DFT results

Q: What does v2-sregTM give for Ga5 Ti2(100) (space group #127) (18.1 Å thick layer)?
A: The average DOS within approximately ±0.2 eV of the Fermi level is 0.736 states/eV per atom.